Calculated properties

DD-r2SCAN run on alpha-Al2O3 in R-3c, Br on O's site, net spin 0 μB at charge +5 and 1 μB at charge +4 (remark: it has rearranged away from the named sites; one charge is never the lowest (negative U); an unsure charge correction; such barriers missed their lab check, and real ones can be far lower) finished: classical h⁺ capture barrier (CCD curve crossing, q_initial = +4) = 0.03 eV, Marcus barrier height for hole trapping at the defect with charge +4 = 0.02 eV
HISS run on α-quartz silicon(IV) oxide in P3_221, oxygen interstitial, net spin 1 μB at charge -1 and 0 μB at charge -2, in a metastable form at charge -1 (remark: such barriers missed their lab check, and real ones can be far lower) finished: Eb,n (classical, CC diagram, q = -1 before capture) = 0.26 eV, Marcus-theory energy barrier to electron capture, initial charge -1 = 0.34 eV, Marcus barrier height for hole trapping at the defect with charge -2 = 0.97 eV
DFT (r2SCAN) run on beta-trisilicon tetranitride in P6_3/m, silver interstitial defect, net spin 1 μB at charge -2 and 0 μB at charge -3 (remark: one charge is never the lowest (negative U); such barriers missed their lab check, and real ones can be far lower) finished: Eb,n (classical, CC diagram, q = -2 before capture) = 0.06 eV, Marcus-theory energy barrier to electron capture, initial charge -2 = 0.05 eV
HISS run on beta-gallium sesquioxide in C2/m, carbon interstitial defect, net spin 0 μB at charge +4 and 1 μB at charge +3 (remark: one charge is never the lowest (negative U); the host also self-traps holes; such barriers missed their lab check, and real ones can be far lower) finished: classical h⁺ capture barrier (CCD curve crossing, q_initial = +3) = 0.11 eV
hybrid DFT (HSE06) run on monoclinic hafnium(IV) oxide, cadmium-on-hafnium substitution, net spin 0 μB at charge 0 and 1 μB at charge -1 (remark: a lower electronic state was found; one charge is never the lowest (negative U); one vibration describes it poorly; the host also self-traps holes; such barriers missed their lab check, and real ones can be far lower) finished: classical h⁺ capture barrier (CCD curve crossing, q_initial = -1) = 0.29 eV
hybrid DFT (HSE06) run on wurtzite GaN in P63mc, Rh on Ga's site, net spin 2 μB at charge 0 and 3 μB at charge -1 (remark: from an extrapolated curve; such barriers missed their lab check, and real ones can be far lower) finished: classical h⁺ capture barrier (CCD curve crossing, q_initial = -1) = 0.79 eV
DD-r2SCAN run on 4H-carborundum, indium-on-silicon substitution, on the hexagonal site of Si, net spin 1 μB at charge 0 and 0 μB at charge -1 (remark: from an extrapolated curve; such barriers missed their lab check, and real ones can be far lower) finished: classical h⁺ capture barrier (CCD curve crossing, q_initial = -1) = 0.12 eV
DFT (r2SCAN) run on diamond cubic Si in Fd-3m, interstitial N, net spin 1 μB at charge 0 and 0 μB at charge -1, in a metastable form at charge -1 (remark: one charge would lose its carrier to a band; such barriers missed their lab check, and real ones can be far lower) finished: Eb,n (classical, CC diagram, q = 0 before capture) = 0.04 eV, Marcus-theory energy barrier to electron capture, initial charge 0 = 0.04 eV, Marcus barrier height for hole trapping at the defect with charge -1 = 0.82 eV